Within DFT (r2SCAN), AcCuOsO6 (space group P1) is found to have an electron effective mass me* at 12° from a of 2.0 m_0 and an effective electron mass at 14° to the ab-plane normal of 4.6 m_0.

Within DFT (r2SCAN), Sr2CaTeO6 (space group #148) is found to have an ab-plane effective electron mass of 0.55 m_0 and an effective electron mass in the c direction of 0.49 m_0.

Within DFT (r2SCAN), NaCr5Se8 (space group #12) is found to have an electron effective mass me* along the b direction of 1.2 m_0, an electron effective mass at 29° from [101] of 1.6 m_0 and an electron effective mass at 12° from [10−1] of 2.6 m_0.

C15H12O2S (space group P-1) was studied in r2SCAN+rVV10, where its electron effective mass at 21° from [1−10] equals 3.8 m_0, its electron effective mass at 10° from [11−1] equals 7.5 m_0 and its electron effective mass at 28° from [111] equals 14 m_0.

CsHfON (space group #29) was studied in DFT (r2SCAN), where its effective electron mass in the c direction equals 0.76 m_0, its me*[100] equals 0.98 m_0 and its electron effective mass me* along the b direction equals 8.5 m_0.

Within r2SCAN+rVV10, Tl2SnBr6 (space group I4/m) is found to have an ab-plane effective electron mass of 0.50 m_0 and an effective electron mass in the c direction of 0.48 m_0.

Cs2SrCuCl6 (space group I4/mmm) was studied in r2SCAN+rVV10, where its ab-plane effective electron mass equals 12 m_0.

Within r2SCAN+U+rVV10, NH4MnPO4·H2O (space group #62) is found to have an electron effective mass me* along the b direction of 0.46 m_0, a me*[100] of 0.48 m_0 and an effective electron mass in the c direction of 0.49 m_0.

Within r2SCAN+rVV10, C14H7ClN4O5 (space group #2) is found to have a me* at 6° from b of 3.7 m_0 and a conduction-band effective mass 6° off the bc-plane normal of 25 m_0.

Pb3SnTe4 (space group #123) was studied in r2SCAN+rVV10, where its ab-plane effective electron mass equals 0.19 m_0 and its effective electron mass in the c direction equals 0.21 m_0.

Na2Li2SrBi2 (space group R-3m) was studied in r2SCAN+rVV10, where its ab-plane effective electron mass equals 0.12 m_0 and its effective electron mass in the c direction equals 0.080 m_0.

Within r2SCAN+rVV10, C11H9Cl2NO5 (space group P-1) is found to have a conduction-band effective mass 8° off the bc-plane normal of 19 m_0.

Rb5UTe5 (space group #12) was studied in r2SCAN+rVV10, where its electron effective mass me* along the b direction equals 0.82 m_0.

Within DFT (r2SCAN), Hf2ON2 (space group P1) is found to have an electron effective mass me* at 14° from a of 0.83 m_0, an effective electron mass at 13° to the b* axis of 1.1 m_0 and an electron effective mass at 8° from the c axis of 2.2 m_0.

AgNO3 (space group R-3c) was studied in DFT (r2SCAN), where its ab-plane effective electron mass equals 1.8 m_0 and its effective electron mass in the c direction equals 13 m_0.

Ag2MnSnSe4 (space group #31) was studied in r2SCAN+rVV10, where its me*[100] equals 0.15 m_0, its effective electron mass in the c direction equals 0.15 m_0 and its electron effective mass me* along the b direction equals 0.18 m_0.

Within r2SCAN+rVV10, Rb6OTe2 (space group P-3m1) is found to have an ab-plane effective electron mass of 0.35 m_0 and an effective electron mass in the c direction of 0.31 m_0.

Within DFT (r2SCAN), Tl3DySc2S6 (space group #12) is found to have an electron effective mass at 21° from [101] of 0.83 m_0, an electron effective mass at 12° from [10−1] of 0.88 m_0 and an electron effective mass me* along the b direction of 1.0 m_0.

Ir2Se3 (space group R-3c) was studied in DFT (r2SCAN), where its ab-plane effective electron mass equals 0.87 m_0 and its effective electron mass in the c direction equals 1.1 m_0.

CdSiN2 (space group I-42d) was studied in DFT (r2SCAN), where its ab-plane effective electron mass equals 0.33 m_0 and its effective electron mass in the c direction equals 0.34 m_0.

Within r2SCAN+U, MgCr2O(PO4)2 (space group #62) is found to have an electron effective mass me* along the b direction of 7.0 m_0 and a me*[100] of 19 m_0.

Sr2FeN2 (space group #12) was studied in DFT (r2SCAN), where its electron effective mass me* along the b direction equals 0.76 m_0, its electron effective mass at 16° from [101] equals 1.4 m_0 and its electron effective mass at 13° from [10−1] equals 4.0 m_0.

Cs3PdCl7 (space group P4/mbm) was studied in r2SCAN+rVV10, where its effective electron mass in the c direction equals 2.0 m_0.

Within DFT (r2SCAN), Li3Mg2USe6 (space group C2/m) is found to have an electron effective mass me* along the b direction of 5.1 m_0, an effective electron mass at 10° to the ab-plane normal of 5.1 m_0 and an electron effective mass me* at 10° from a of 9.3 m_0.